First-principles data

Crystal	Symmetry	Theory	Result
Sr2(CN2)I2	C2/m	r2SCAN+rVV10	mean Sr Bader volume 19.6 Å³; mean C Bader volume 7.0 Å³; mean N Bader volume 19.3 Å³; mean I Bader volume 52.7 Å³
YPd6Cu6	Immm	r2SCAN	mean Y Bader volume 14.1 Å³; mean Pd Bader volume 16.9 Å³; mean Cu Bader volume 11.5 Å³
Ca7Rh20B14 (calcium rhodium boride)	Fmmm	r2SCAN	real part of the dielectric function at 633 nm 1.7; dielectric loss factor ε″ at 633 nm wavelength 18
Ba2CeTaO6	C2/m	r2SCAN+U	Pugh's ductility index (B/G) 2.89; longitudinal wave speed c_L 5.23 km/s; transverse acoustic velocity 2.55 km/s; average elastic wave velocity v_m 2.86 km/s; Debye temperature T_D 338 K; κ_ph,min 0.91 W/m-K
TiCuGa	P63/mmc	r2SCAN	reflectance at 450 nm 44 %; reflectance at 550 nm 48 %; reflectance at 633 nm 52 %; reflectance at 650 nm 53 %
Mn4B3 (manganese boride)	Pnma	r2SCAN	nearest-neighbour B–B distance 1.78 Å; closest Mn–B contact distance 2.07 Å
Cs2AgSb (cesium silver antimonide)	Cmcm	HSE06	theoretical smallest direct gap 1.76 eV; theoretical E_g^SOC 1.73 eV; theoretical spin-orbit-corrected direct band-gap energy 1.74 eV
Li2PbSnBr6	R3	r2SCAN+rVV10 shifted to the HSE06 gap	RI (long-wavelength limit) 2.13; ion-clamped dielectric constant 4.55; n at 589 nm 2.23; zero-frequency electronic birefringence Δn(0) 0.039; birefringence at 589 nm 0.049; V_d 15